Computed values

Crystal, Space group, System, Method, Calculated smallest direct gap [eV]
ordered Hg0.75Zn0.25Te, R3m, -, HISS, 0.644
orthorhombic BeSiN2, Pna21, -, HSE06, 6.683
ordered Ge0.75Si0.25, R3m, ε_biax = -1% in the (0001) plane, GW (G0W0@HSE06), 1.507
As1 F1 O1, R-3m, -, HSE06, 4.788